DFT results

With HSE06, we obtain for gamma-CuI (F-43m) (on the r2SCAN+rVV10 structure) a calculated band gap of 2.66 eV. When it is measured, the band gap is 2.95 eV (sphalerite, 298 K, direct).

With CAM-B3LYP, we obtain for CsGdCdSe₃ (#63) (on the r2SCAN+rVV10 structure) a calculated band gap of 5.70 eV. As measured, it has a band gap of 2.54 eV (single crystal, (001) face).